Computed values

S (C2221) / QSGW / theoretical lowest direct band-gap energy E_dir 3.403 eV
CaYSe2 (R-3m), +4.5% biaxial strain in the (0001) plane, other dimensions held / DFT (r2SCAN) / 589 nm reflectivity 7.710 % / refractive index at 589 nm 1.328 / k (589 nm) 0.580 / refractive index at 193 nm 2.183 / k (193 nm) 1.984